{"formula": "Si–N bond cleavage by HF together with H3O⁺ in the silicon nitride cluster model Si(NH2)3-NH2 in aqueous solution", "case": "3 additional explicit water molecules, 1 M preassociated etchant, alternative associative pathway, not the lowest path found", "xc": "ωB97M-V/C-PCM//B3LYP-D4", "remark": "this method missed its lab check; ωB97M-V's Si-N barriers are far below those from measured etch rates", "Gibbs energy barrier at 25 °C (largest rise from the reactants or any minimum reached first) [kJ/mol]": 35.9}
{"formula": "bare r-TiO2(110) (rutile phase)", "case": "Hf atom (in C6H18HfN3; bonded to 3 N, and to 3 O of the surface) of the adsorbed product of the step Hf(NMe2)4 → Hf(NMe2)3* + NMe2*, adsorbate coverage of 0.87 per nm²", "xc": "r2SCAN+rVV10", "remark": "the product may have lower forms", "shortest bond length Hf-N [Å]": 2.04, "longest bond length Hf-N [Å]": 2.29, "shortest bond length Hf-O (to the surface) [Å]": 2.12, "longest bond length Hf-O (to the surface) [Å]": 2.29, "height above the adsorbate-free surface's top heavy atom [Å]": 1.1}
{"formula": "methylated amorphous SiO2 (a model of SiOCH), with 2.8 Si-CH3 and 1.4 OH per nm²", "case": "reaction C2H3O2* + H2 → AcOH + H* at a full inhibitor layer of acetic acid (bound by AcOH + OH* → C2H3O2* + H2O; 0.7 per nm²), 1.45 nm² cell, gas at 10 Pa", "xc": "transition-state theory on optB88-vdW//r2SCAN+rVV10", "remark": "r2SCAN+rVV10 missed its lab check on layers' densities and losses; one patch of a glass that a learned potential made; the slab may have a lower form", "Arrhenius activation energy of the reaction from the adsorbed state (250 °C) [eV]": 1.54, "log10 of the rate constant of the reaction from the adsorbed state in s⁻¹ (250 °C)": -5.2, "log10 of the reverse rate constant in s⁻¹ (250 °C)": 3.9, "Arrhenius activation energy of desorption of the gaseous product (250 °C) [eV]": 0.44, "log10 of the rate constant of desorption of the gaseous product in s⁻¹ (250 °C)": 11.8, "log10 of the reaction probability per collision (250 °C)": -17.5}
{"formula": "isolated Rb⁰–Rh⁰ atom pair", "case": "collision: head-on, energy: CM frame, electronic state: lowest found", "xc": "scalar-relativistic ωB97M-V", "remark": "not checked against measurements", "distance of closest approach (at 1000 eV) [Å]": 0.659, "distance of closest approach (at 3000 eV) [Å]": 0.469}